First-principles data

Calculations on triclinic HgGa2S2Se2 (P1) with hybrid DFT (HSE06) yield a computed smallest direct gap of 2.197 eV and a hole mass (harmonic mean over directions) of 0.406 m_e.
Calculations on rhombohedral COTe (R3m) (at 1 GPa) with HISS yield a computed smallest direct gap of 4.081 eV and a hole mass (harmonic mean over directions) of 1.212 m_e.
With hybrid DFT (HSE06), we obtain for orthorhombic MgHgZnTe3 (Imm2) (shear strain of +3.6% between the [010] and [001] directions) a computed band gap of 1.44 eV.
Calculations on TaWCo3Al3 (Pmm2) with PBEsol+DMFT yield a largest lasting moment of a d shell in the paramagnet of 0.485 μB, a largest instantaneous moment of a d shell of 1.528 μB and a mass enhancement of the quasiparticles of 1.449.
With PBEsol+DMFT, we obtain for Ni3Fe (Pmmn) a largest lasting moment of a d shell in the paramagnet of 2.426 μB and a largest instantaneous moment of a d shell of 2.690 μB.
Calculations on monoclinic BaSrAl2F10 (C2) with DFT (r2SCAN) (remark: doubtful) yield a hole mass (harmonic mean over directions) of 6.901 m_e.
With DFT (PBEsol), we obtain for hexagonal Y3PdZn2Al3 (P-62m) a density of states within about 0.2 eV of the Fermi level of 0.684 states/eV per atom.
Calculations on tetragonal Y3O4At (P4/mmm) (with the lattice vectors of La3O4At) with DFT (r2SCAN) yield an onset of strong absorption (10 per μm) of 3.504 eV, a reflectance at 589 nm of 14.76 %, a refractive index at 589 nm of 2.248, an extinction coefficient at 589 nm of 0.000, a refractive index at 193 nm of 2.124 and an extinction coefficient at 193 nm of 1.258.
With DFT (PBEsol), we obtain for orthorhombic Zn2CuGaSe4 (Amm2) an energy relative to the I-42m order of 39.52 meV/atom.
Calculations on tetragonal SrCuSF (P4/nmm) with PBEsol+D3(BJ) yield a mean electron mass of 0.33 electron masses.
With DFT (r2SCAN), we obtain for Pt2CoAl2 (I4/mmm) (on the lattice of Ru2CoAl2) a computed band gap of 0.00 eV.
Calculations on monoclinic MgZnPb4Sn2Se4S4 (Pm) (at 4 GPa) with DFT (PBEsol) yield a longest distance from Se to its first shell of neighbours of 3.026 Å and a change in volume of -6.942 %.
Calculations on tetragonal Sr2HfNiO6 (P4/mmm) with DFT (PBEsol) yield a volume of 12.4 Å³ per atom.
Calculations on tetragonal CsK2AsO4 (I-42m) with DFT (LDA) (remark: doubtful) yield a hole mass (harmonic mean over directions) of 3.528 m_e.
With revM11, we obtain for monoclinic carbon dioxide (CO2) (C2/c) (at 3 GPa) a computed band gap of 13.81 eV.
Calculations on InIrF6 (R-3) with mBEEF yield a volume of 13.7 Å³ per atom.
With r2SCAN+D4, we obtain for rhombohedral Cs2Rb2KCuP2 (R-3m) a computed smallest direct gap of 1.318 eV.
With DFT (PBEsol), we obtain for monoclinic Fe3In4 (C2/m) (at 4 GPa) a volume of 17.3 Å³ per atom.
With DFT (r2SCAN), we obtain for orthorhombic La2In2Ge (Cmcm) a density of 6.699 g/cm³, a mean distance to the nearest neighbour of 2.967 Å, a lattice constant a of 4.254 Å, a lattice constant b of 28.31 Å, a lattice constant c of 4.776 Å and a mean distance from the In site to its 3 nearest neighbours of 2.764 Å.
Calculations on rhombohedral iron(III) telluride (Fe2Te3) (R-3) with BEEF-vdW yield a density of states within about 0.2 eV of the Fermi level of 0.987 states/eV per atom, a spin polarisation near the Fermi level of -27.98 % and a largest spin moment on one atom of 2.529 μB.
With rev-vdW-DF2, we obtain for monoclinic CaSnI4 (C2/m) a computed smallest direct gap of 2.236 eV.
Calculations on trigonal Sn9Si7 (P3m1) with SevenNet-l3i5 (machine-learned potential) yield an energy of formation of 0.18 eV per atom.
With DFT (r2SCAN), we obtain for tetragonal Sr2FeAsO6 (I4/m) (opposite spins on successive (101) layers) (remark: doubtful: it includes the strain energy of another functional's geometry) an energy relative to the ferromagnetic start of -56.64 meV per Fe atom.
Calculations on tetragonal PtCo3Al4 (P4/mmm) (uniaxial strain ε = +1.5% along [110]) with MVS yield a density of states within about 0.2 eV of the Fermi level of 0.366 states/eV per atom.
With hybrid DFT (HSE06), we obtain for SrAg2Se2 (C2/c) a density of 5.815 g/cm³, a mean distance to the nearest neighbour of 2.717 Å, a lattice constant a of 4.913 Å, a lattice constant b of 16.48 Å, a lattice constant c of 6.513 Å and a β of the conventional cell of 92.62 °.
Calculations on cubic CaTiIrAl (F-43m) with N12 yield a Poisson's ratio (Hill average) of 0.319, a longitudinal speed of sound in a polycrystal of 5.021 km/s, a transverse speed of sound in a polycrystal of 2.590 km/s and an elastic Debye temperature of 339.0 K.
Calculations on C10H6Se2 (P-1) (at 0.5 GPa) with HSE06+D3 yield a computed band gap of 3.01 eV.
With rVV10, we obtain for monoclinic Sn2ReS3Se3 (Cm) a volume of 23.1 Å³ per atom.
With LAK, we obtain for cubic LiMgPtBi (F-43m) an energy of formation of -0.39 eV per atom.
With DFT (r2SCAN), we obtain for WFe4 (I4/m) (remark: doubtful) an energy of formation of 0.61 eV per atom.
Calculations on double perovskite Ba2CdWO6 (Fm-3m) with DFT (r2SCAN) yield a bulk modulus of 135 GPa.
Calculations on tetragonal ZrPt6Cu (P4/mmm) with hybrid DFT (HSE06) yield a computed band gap of 0.00 eV.